Computed values

GdCo$_{3}$B$_{2}$ (space group P6/mmm, hexagonal)
functional: r2SCAN meta-GGA
interband imaginary permittivity ε″ at 3 eV: 13
interband imaginary permittivity ε″ at 5 eV: 9.0

NaAgC$_{5}$O$_{5}$·2H$_{2}$O (space group Pbcm, orthorhombic)
functional: HSE06 hybrid DFT
theoretical min. direct gap: 2.56 eV
theoretical band gap in the presence of spin-orbit coupling: 2.50 eV